Calculated properties

Task: estimate the r2SCAN result for AlZr (space group #123) (ε = +1.6% along [001], all other strain components zero).
Answer: N(E) within ~0.2 eV of EF 0.678 states/eV per atom, mean carrier speed at the Fermi energy 5.263 10⁵ m/s, energy difference ΔE with respect to the unstrained lattice 2.342 meV atom⁻¹ and uniaxial stress σ (positive in tension) 2.316 GPa

Task: estimate the PBEsol result for TiZrHf2Si4 (space group #25).
Answer: N(E) within ~0.2 eV of EF 0.420 states/eV per atom

Task: estimate the PBEsol result for γ-TiH (space group #131) (biaxial ε∥ = +2.4%, (001) plane).
Answer: N(E) within ~0.2 eV of EF 0.596 states/eV per atom, mean carrier speed at the Fermi energy 2.481 10⁵ m/s, energy difference ΔE with respect to the unstrained lattice 6.281 meV atom⁻¹ and mean in-plane stress (negative in compression) 4.223 GPa

Q: What does PBEsol give for CoRh (space group #166) (remark: doubtful)?
A: The N(E) within ~0.2 eV of EF is 1.530 states/eV per atom.

Task: estimate the BLYP result for NiTiSi2 (space group #123).
Answer: N(E) within ~0.2 eV of EF 0.508 states/eV per atom and mean carrier speed at the Fermi energy 4.009 10⁵ m/s

Task: estimate the r2SCAN result for Ni2PdIrSi4 (space group #6).
Answer: N(E) within ~0.2 eV of EF 0.257 states/eV per atom

Q: What does r2SCAN give for Pt4Pd (space group C2/m) (+1% biaxial strain in the (001) plane)?
A: The N(E) within ~0.2 eV of EF is 1.713 states/eV per atom.

Q: What does revPBE give for WC-type WN (biaxial ε∥ = +0.8%, (0001) plane)?
A: The N(E) within ~0.2 eV of EF is 0.507 states/eV per atom and the mean carrier speed at the Fermi energy is 7.083 10⁵ m/s.

Task: estimate the vdW-DF-cx result for Cu3Pt (space group #221).
Answer: N(E) within ~0.2 eV of EF 0.415 states/eV per atom

Task: estimate the PBE result for TaNbSiGe (space group #25) (external pressure of 16 GPa).
Answer: N(E) within ~0.2 eV of EF 0.368 states/eV per atom

Q: What does r2SCAN give for a sheet of TaWSe4?
A: The N(E) within ~0.2 eV of EF is 0.477 states/eV per atom.

Task: estimate the PBEsol result for Al2CuCo2 (space group #160).
Answer: N(E) within ~0.2 eV of EF 0.776 states/eV per atom, spin polarization near EF -50.02 %, maximum spin magnetic moment on a single atom 1.658 μ_B, direction-averaged Drude plasma frequency 5.224 eV, basal-plane Drude plasma energy ħω_p 5.253 eV and c-axis unscreened plasma energy 5.167 eV